Simulation summary

When ordered Al0.5In0.25Ga0.25P0.25Sb0.75 in No. 38 is calculated with r²SCAN+D3(BJ), the energy of mixing from In3GaPSb3 and Al3GaPSb3 in the Amm2 structure is 21.58 meV/atom.